Computed values

1. MnRhPt2 in Cmmm, No. 65: r²SCAN volume 14.6 Å^3/atom
2. Y3Ag2 in I4/mmm, No. 139: r²SCAN product of resistivity and electron mean free path along the least favourable axis 150 ×10⁻¹⁶ Ω m²
3. Pd6AuSb in P-6m2: r²SCAN (remark: metallic, and in good metals electrons carry most of the heat) ratio of bulk modulus to shear modulus 4.80, longitudinal elastic wave velocity (v_l) 4.17 km/s, shear-wave speed c_s 1.68 km/s, average sound velocity 1.91 km/s, θ_Debye 226 K, minimum lattice thermal conductivity 0.66 W/mK
4. Na4ZnP6O18·6H2O in P-1, No. 2: r²SCAN bulk elastic modulus 32 GPa